Calculated properties

Formula	Space group	System	Theory	Result
AlB8Sc3	No. 191	-	r2SCAN	shear modulus 186 GPa; Young's modulus 426 GPa
B2F2O7P2	No. 1	-	r2SCAN	density 2.69 g/cm³; energy above competing phases -2 meV/atom; cohesive energy 5.70 eV/atom
IrTe3	No. 14	-	r2SCAN+rVV10	bulk modulus 38 GPa
LiTaTe2	No. 194	temperature: 300	Boltzmann equation in PET-MAD, on a structure that the potential relaxed and DFT didn't	share of the lattice thermal conductivity that is tunnelling between modes at 300 K by the Boltzmann equation in a learned potential 1.51 %; share of the heat-carrying phonons' scattering that is by four-phonon collisions at 300 K by the Boltzmann equation in a learned potential 11.5 %; free path beyond which half of the heat is carried at 300 K by the Boltzmann equation in a learned potential 28.8 nm; lattice thermal conductivity along a at 300 K by the Boltzmann equation in a learned potential 6.53 W/(m K); lattice thermal conductivity along b at 300 K by the Boltzmann equation in a learned potential 6.53 W/(m K); lattice thermal conductivity along c at 300 K by the Boltzmann equation in a learned potential 1.99 W/(m K)